First-principles data

HSEsol run on La2AlIn3Te6 in Cm (remark: doubtful: it includes the strain energy of another functional's geometry) finished: ΔE_mix vs. R3m LaInTe₂ and R3m AlInTe₂ = 54.92 meV per atom